crystal	space group	case	theory	remark	result
Al2TeO6	P-31m	+3% biaxial strain in the (11-20) plane, other dimensions held	PET-OMAD-S (machine-learned potential)	-	E$_{strained}$ − E$_{unstrained}$ 26.07 meV per atom; mean biaxial stress (tension positive) 13.45 GPa
alpha-plumbic oxide	Pbcn	-0.8% strain applied along the [001] axis	optPBE-vdW	-	E$_{strained}$ − E$_{unstrained}$ 0.377 meV per atom; σ$_{uniaxial}$ (tensile > 0) -0.873 GPa
ScTa6Nb2	P-3m1	+2% uniaxial strain along [11-20], other dimensions held	PET-OMat-S (machine-learned potential)	-	E$_{strained}$ − E$_{unstrained}$ 4.895 meV per atom; σ$_{uniaxial}$ (tensile > 0) 4.087 GPa
CeCoGeH	P4/nmm	-1.6% isotropic strain within the (110) plane	DFT (r2SCAN)	-	E$_{strained}$ − E$_{unstrained}$ 5.655 meV per atom; mean biaxial stress (tension positive) -3.606 GPa
ScHf2Fe9	R-3m	+1.5% biaxial strain in the (0001) plane	DFT (PBEsol)	doubtful	E$_{strained}$ − E$_{unstrained}$ 5.230 meV per atom
KNbS$_{3}$	Amm2	uniaxially strained by -3.6% along [001], zero transverse strain	optPBE-vdW	doubtful: it relaxed to a cell whose proportions differ from the given one's by over 8%	E$_{strained}$ − E$_{unstrained}$ 3.791 meV per atom; σ$_{uniaxial}$ (tensile > 0) -1.231 GPa
Pt2AuCu2Pd3	C2/m	+3.6% uniaxial strain along [010], other dimensions held	SevenNet-l3i5 (machine-learned potential)	-	E$_{strained}$ − E$_{unstrained}$ 11.44 meV per atom; σ$_{uniaxial}$ (tensile > 0) 6.555 GPa
ZrPdSi	Pnma	+1.5% biaxial strain in the (001) plane	hybrid DFT (HSE06)	-	E$_{strained}$ − E$_{unstrained}$ 7.438 meV per atom; mean biaxial stress (tension positive) 4.793 GPa